Calculated properties

With r2SCAN+rVV10, we obtain for interstitial Mn (Mnᵢ) in zinc-blende gallium antimonide (remark: the guest may have taken a host atom's site; this charge state isn't settled) a dNN(Mn–Ga) at q = -1 of 2.43 Å.